First-principles data

[vdW-DF-cx] YTe₃ (space group Cmcm), (010) facet: workfunction = 4.89 eV
[r²SCAN] Mg₃V₉O₁₆ (space group P4̄m2): calculated density = 4.41 g cm⁻³, energy relative to competing phases = 5 meV per atom, E_coh per atom = 6.02 eV/atom
[r²SCAN] Ba₂ZrNbO₆ (space group R3): cell volume per atom = 15.1 Å³ per atom
[r2SCAN+rVV10] Cs₂TiTe₃ (space group Cmcm), (311) facet: surface energy per unit area = 0.24 J/m^2